Calculated properties

According to r²SCAN+rVV10, Sr$_{3}$Pt$_{4}$Sb$_{4}$ (No. 71) has a plasma energy of 3.27 eV, a root mean square (RMS) electron velocity on the Fermi surface of 5.95 ×10⁵ m/s, a ρλ of 29.7 ×10⁻¹⁶ Ω m², a min. plasma freq. of 2.26 eV, a largest principal value of ω$_{p}$ of 4.06 eV and a resistivity scaling figure of merit ρλ for the best axis of 21.6 ×10⁻¹⁶ Ω m².